Relaxed structures from a DFT study of the reaction O-H* + Sb(NMe2)3 → O-Sb(NMe2)2* + HNMe2 (first ligand exchange) on hydroxylated monoclinic HfO2(-111), with 2.3 terminal OH and 2.3 bridging OH per nm²

They can include metastable forms and reference structures, such as a clean host or a free molecule. Learned potentials proposed many of the starting structures, and made any amorphous part.

A slab (C4H23Hf36N2O78Sb), relaxed in r2SCAN+rVV10 with the first 45 atoms held:
144
Lattice="11.8704 0 0 -4.9449 11.0328 0 0 0 30" pbc="T T F"
H 5.751 0.775 6.004
H 0.148 4.439 6
H 6.411 8.122 6.001
O 6.536 0.742 6.556
O 0.933 4.409 6.553
O 7.196 8.091 6.554
H 7.313 2.317 6.789
H 1.708 5.995 6.787
H -3.897 9.674 6.787
O 7.827 3.063 7.194
O 2.221 6.74 7.193
O -3.384 10.418 7.194
O 10.59 0.437 7.717
O 4.985 4.115 7.717
O -0.62 7.793 7.717
O 4.18 0.523 7.891
O -1.425 4.201 7.891
O 4.84 7.878 7.891
O 1.743 1.992 8.309
Hf 9.5 2.307 8.263
O 8.008 5.67 8.308
Hf 3.895 5.984 8.263
O 2.403 9.348 8.307
Hf -1.71 9.662 8.263
Hf 6.26 0.164 8.485
O 8.253 0.694 8.528
Hf 3.756 2.563 8.468
Hf 0.655 3.841 8.484
O 2.648 4.372 8.528
Hf -1.849 6.241 8.467
Hf 6.92 7.519 8.484
O -2.957 8.05 8.527
Hf 4.416 9.918 8.467
Hf 0.508 0.409 8.787
Hf 6.774 4.087 8.787
Hf 1.168 7.764 8.787
O 5.817 2.115 9.188
O 0.213 5.793 9.187
O 6.478 9.47 9.187
O -0.555 2.245 9.378
O 5.71 5.923 9.378
O 0.105 9.6 9.378
O 8.502 3.201 9.729
O 2.897 6.879 9.728
O -2.708 10.556 9.728
O 3.697 2.755 10.43
O -1.909 6.45 10.441
O 4.36 10.119 10.432
O 6.604 0.146 10.791
O 1.007 3.822 10.79
O 7.287 7.505 10.802
O 0.206 0.29 10.938
O 6.476 3.983 10.938
O 0.865 7.664 10.946
Hf 5.493 1.973 11.289
Hf -0.128 5.669 11.32
Hf 6.158 9.328 11.293
Hf -0.269 2.273 11.528
Hf 6.002 5.965 11.54
O 4.224 0.411 11.638
O -1.383 4.083 11.607
O 4.884 7.773 11.601
Hf 0.384 9.636 11.605
O 9.623 1.678 11.663
Hf 8.512 3.491 11.747
O 4.021 5.368 11.669
Hf 2.902 7.185 11.743
O -1.586 9.028 11.686
Hf -2.687 10.832 11.751
Hf 8.358 0.121 11.973
Hf 2.759 3.808 11.96
Hf -2.814 7.449 12.028
O 1.779 1.771 12.344
O 8.042 5.47 12.369
O 2.42 9.167 12.355
O 7.226 1.947 12.502
O 1.635 5.641 12.496
O -3.968 9.302 12.526
O 4.561 3.018 12.826
O 5.204 10.356 12.839
O -1.056 6.645 12.886
O -0.281 2.522 13.554
O 5.999 6.242 13.569
O 0.33 9.86 13.649
O 8.802 3.488 13.896
O 3.213 7.22 13.895
O 2.407 3.675 14.033
O -2.384 10.85 13.986
O 3.09 11.03 14.075
O -3.139 7.344 14.151
Hf 1.472 1.679 14.461
Hf 7.733 5.351 14.495
Hf 2.098 9.043 14.489
O 6.246 8.754 14.729
O 5.598 1.42 14.801
Hf 7.592 1.929 14.801
Hf 4.498 3.26 14.775
O -0.003 5.033 14.78
Hf 2.01 5.601 14.765
Hf -3.665 9.293 14.774
Hf 5.132 10.567 14.799
O 0.223 0.102 14.977
Hf -1.268 3.432 15.016
O 6.52 3.785 14.996
Hf -1.087 6.813 14.967
Hf 4.988 7.156 15.024
O 0.931 7.425 14.986
Hf -0.622 10.929 15.21
O 4.069 5.256 15.337
O 9.668 1.562 15.423
O 3.253 1.769 15.487
O 9.493 5.243 15.555
O -1.54 8.904 15.604
O 3.922 9.02 15.566
O 0.434 2.677 16.082
O 6.678 6.397 16.101
O 1.172 10.091 16.085
H 1.019 3.393 16.431
H 7.179 7.139 16.504
H 1.697 10.832 16.487
O 1.824 4.998 16.708
O -3.84 8.798 16.745
O 7.349 1.361 16.751
H 0.949 5.221 17.039
H 1.593 0.488 17.186
H 8.172 1.321 17.247
N -0.832 6.895 17.31
H 0.767 8.291 17.338
N -1.334 10.86 17.446
Sb -2.12 8.769 17.678
H -2.301 5.473 17.842
C 2.439 0.625 17.861
H 2.683 1.688 17.886
C 0.373 7.475 17.943
H 1.168 6.736 18.068
C -1.351 5.858 18.208
H -0.648 5.017 18.297
H 0.558 10.427 18.308
H 5.004 1.085 18.426
C 4.651 0.05 18.468
H 2.111 0.326 18.868
H 0.144 7.855 18.954
H -1.493 6.248 19.227
H -0.695 10.901 19.475

A slab (C4H23Hf36N2O78Sb), relaxed in r2SCAN+rVV10 with the first 45 atoms held:
144
Lattice="11.8704 0 0 -4.9449 11.0328 0 0 0 30" pbc="T T F"
H 5.751 0.775 6.004
H 0.148 4.439 6
H 6.411 8.122 6.001
O 6.536 0.742 6.556
O 0.933 4.409 6.553
O 7.196 8.091 6.554
H 7.313 2.317 6.789
H 1.708 5.995 6.787
H -3.897 9.674 6.787
O 7.827 3.063 7.194
O 2.221 6.74 7.193
O -3.384 10.418 7.194
O 10.59 0.437 7.717
O 4.985 4.115 7.717
O -0.62 7.793 7.717
O 4.18 0.523 7.891
O -1.425 4.201 7.891
O 4.84 7.878 7.891
O 1.743 1.992 8.309
Hf 9.5 2.307 8.263
O 8.008 5.67 8.308
Hf 3.895 5.984 8.263
O 2.403 9.348 8.307
Hf -1.71 9.662 8.263
Hf 6.26 0.164 8.485
O 8.253 0.694 8.528
Hf 3.756 2.563 8.468
Hf 0.655 3.841 8.484
O 2.648 4.372 8.528
Hf -1.849 6.241 8.467
Hf 6.92 7.519 8.484
O -2.957 8.05 8.527
Hf 4.416 9.918 8.467
Hf 0.508 0.409 8.787
Hf 6.774 4.087 8.787
Hf 1.168 7.764 8.787
O 5.817 2.116 9.188
O 0.213 5.793 9.187
O 6.478 9.47 9.187
O -0.556 2.245 9.378
O 5.71 5.923 9.378
O 0.104 9.6 9.378
O 8.502 3.201 9.728
O 2.897 6.879 9.728
O -2.708 10.556 9.728
O 3.697 2.764 10.43
O -1.908 6.452 10.439
O 4.366 10.12 10.435
O 6.612 0.147 10.788
O 1.004 3.832 10.787
O 7.285 7.509 10.803
O 0.207 0.292 10.941
O 6.469 3.977 10.936
O 0.864 7.66 10.948
Hf 5.493 1.973 11.288
Hf -0.129 5.669 11.318
Hf 6.159 9.329 11.294
Hf -0.269 2.279 11.533
Hf 6 5.96 11.539
O 4.22 0.415 11.606
O -1.387 4.084 11.607
O 4.886 7.771 11.607
Hf 0.387 9.639 11.59
O 9.625 1.674 11.672
Hf 8.509 3.485 11.748
O 4.019 5.364 11.669
Hf 2.903 7.178 11.746
O -1.586 9.036 11.701
Hf -2.688 10.852 11.75
Hf 8.36 0.115 11.981
Hf 2.754 3.805 11.965
Hf -2.82 7.452 12.021
O 1.767 1.798 12.339
O 2.435 9.157 12.349
O 8.032 5.461 12.355
O 7.226 1.942 12.505
O 1.628 5.636 12.509
O -3.964 9.307 12.536
O 4.555 3.008 12.832
O -1.068 6.643 12.886
O 5.217 10.347 12.852
O -0.28 2.544 13.565
O 5.981 6.222 13.57
O 0.387 9.929 13.612
O 8.795 3.489 13.901
O 3.207 7.205 13.905
O -2.401 10.922 13.943
O 2.419 3.679 14.05
O -3.202 7.31 14.124
O 3.101 11.025 14.08
Hf 1.469 1.702 14.481
Hf 7.732 5.341 14.488
Hf 2.112 9.047 14.485
Hf -3.606 9.294 14.746
O 5.589 1.408 14.804
Hf 7.582 1.92 14.802
Hf 4.5 3.238 14.783
O -0.005 5.062 14.824
Hf 1.978 5.609 14.779
O 6.271 8.751 14.79
Hf 5.156 10.564 14.81
Hf -1.126 6.878 14.942
O 0.249 0.098 15.008
Hf -1.271 3.451 15.031
O 6.509 3.775 15.007
Hf 4.996 7.153 15.024
O 0.918 7.446 14.992
Hf -0.641 10.867 15.174
O -1.539 8.924 15.279
O 9.667 1.564 15.429
O 4.06 5.261 15.406
O 3.254 1.749 15.535
O 9.486 5.263 15.551
O 3.923 9.019 15.565
O 0.415 2.696 16.102
O 6.674 6.377 16.111
O 1.153 10.079 16.086
H 0.947 3.452 16.471
H 7.195 7.122 16.478
H 1.673 10.833 16.474
O 1.775 4.94 16.724
O -3.744 8.731 16.748
O 7.341 1.343 16.757
H 1.509 0.354 17.224
H 8.177 1.292 17.228
H 2.633 4.859 17.152
N -1.028 7.127 17.372
H 0.684 8.38 17.351
N -1.437 10.661 17.502
H 2.672 1.553 17.79
H 0.985 6.687 17.797
C 2.37 0.511 17.876
H -0.789 5.121 17.949
H -2.48 5.662 17.89
C 0.298 7.528 17.905
Sb -2.317 8.734 18.024
C -1.467 5.955 18.161
H 4.972 0.953 18.26
H 0.48 10.285 18.346
C -0.349 10.977 18.458
H 2.055 0.328 18.914
H 0.233 7.778 18.977
H -1.415 6.155 19.24
H -0.713 10.947 19.494

A slab (C4H23Hf36N2O78Sb), relaxed in r2SCAN+rVV10 with the first 45 atoms held:
144
Lattice="11.8704 0 0 -4.9449 11.0328 0 0 0 30" pbc="T T F"
H 5.751 0.775 6.004
H 0.148 4.439 6
H 6.411 8.122 6.001
O 6.536 0.742 6.556
O 0.933 4.409 6.553
O 7.196 8.091 6.554
H 7.313 2.317 6.789
H 1.708 5.995 6.787
H -3.897 9.674 6.787
O 7.827 3.063 7.194
O 2.221 6.74 7.193
O -3.384 10.418 7.194
O 10.59 0.437 7.717
O 4.985 4.115 7.717
O -0.62 7.793 7.717
O 4.18 0.523 7.891
O -1.425 4.201 7.891
O 4.84 7.878 7.891
O 1.743 1.992 8.309
Hf 9.5 2.307 8.263
O 8.008 5.67 8.308
Hf 3.895 5.984 8.263
O 2.403 9.348 8.307
Hf -1.71 9.662 8.263
Hf 6.26 0.164 8.485
O 8.253 0.694 8.528
Hf 3.756 2.563 8.468
Hf 0.655 3.841 8.484
O 2.648 4.372 8.528
Hf -1.849 6.241 8.467
Hf 6.92 7.519 8.484
O -2.957 8.05 8.527
Hf 4.416 9.918 8.467
Hf 0.508 0.409 8.787
Hf 6.774 4.087 8.787
Hf 1.168 7.764 8.787
O 5.817 2.115 9.188
O 0.213 5.793 9.187
O 6.478 9.47 9.187
O -0.555 2.245 9.378
O 5.71 5.923 9.378
O 0.105 9.6 9.378
O 8.502 3.201 9.729
O 2.897 6.879 9.728
O -2.708 10.556 9.728
O 3.7 2.768 10.432
O -1.901 6.462 10.437
O 4.36 10.12 10.43
O 6.615 0.141 10.785
O 1.012 3.836 10.786
O 7.275 7.503 10.793
O 0.201 0.298 10.939
O 6.473 3.984 10.945
O 0.866 7.652 10.939
Hf 5.495 1.974 11.29
Hf -0.117 5.661 11.294
Hf 6.158 9.327 11.289
Hf -0.266 2.28 11.539
Hf 0.389 9.629 11.548
O 4.226 0.41 11.61
O -1.385 4.094 11.59
Hf 5.998 5.964 11.586
O 4.883 7.765 11.605
O 9.632 1.676 11.695
Hf 8.51 3.5 11.746
O 4.024 5.358 11.696
O -1.584 9.036 11.685
Hf 2.915 7.171 11.755
Hf -2.701 10.847 11.751
Hf 8.36 0.114 11.975
Hf 2.757 3.796 11.976
Hf -2.856 7.479 12.004
O 1.774 1.793 12.345
O 8.048 5.48 12.347
O 2.427 9.138 12.36
O 7.235 1.954 12.493
O 1.634 5.637 12.521
O -3.976 9.306 12.503
O 4.554 2.995 12.834
O 5.187 10.302 12.845
O -1.058 6.677 12.854
O -0.262 2.598 13.552
O 6.012 6.263 13.616
O 0.384 9.893 13.582
O 8.798 3.525 13.913
O -2.38 10.88 13.922
O 3.23 7.202 13.961
O 2.441 3.66 14.067
O -3.182 7.351 14.126
O 3.077 11.031 14.06
Hf 1.472 1.695 14.496
Hf 7.744 5.364 14.494
Hf 2.126 9.035 14.503
O 5.599 1.375 14.741
O 0.21 0.139 14.802
Hf 7.594 1.924 14.789
Hf 4.497 3.188 14.791
O 0.014 5.068 14.762
Hf 2.002 5.591 14.796
Hf -1.099 6.878 14.815
Hf -3.584 9.337 14.836
Hf 5.155 10.598 14.791
O 6.302 8.773 14.945
Hf -1.253 3.473 15.028
O 6.51 3.749 15.012
O 0.93 7.431 15.038
Hf -0.596 10.816 15.051
Hf 4.994 7.222 15.156
O 9.661 1.57 15.398
O 4.075 5.208 15.44
O -1.497 8.877 15.38
O 3.899 9.091 15.54
O 3.268 1.669 15.57
O -2.324 5.322 15.572
O 0.398 2.68 16.084
O 6.724 6.217 16.107
O 1.088 10.067 16.116
H 0.926 3.446 16.468
H 1.605 10.823 16.498
O 7.317 1.369 16.74
O 1.717 4.85 16.708
O -3.592 9.665 16.809
H 8.132 1.311 17.245
H 2.535 4.629 17.16
H -2.809 9.376 17.284
N 4.814 7.227 17.502
Sb 5.871 5.339 17.647
H 8.395 7.119 17.649
H 6.59 8.405 17.609
H 2.832 6.487 17.724
H 3.01 8.237 17.872
H 5.081 9.268 17.909
C 3.477 7.275 18.108
C 5.612 8.325 18.077
C 8.491 6.671 18.636
H -2.409 6.16 18.686
N 7.42 5.727 18.861
H 3.531 7.186 19.2
H 5.736 8.197 19.159
H 8.49 7.473 19.387
H 8.506 4.455 20.142
C 7.543 4.98 20.095
H 6.75 4.231 20.174
H 7.476 5.632 20.976
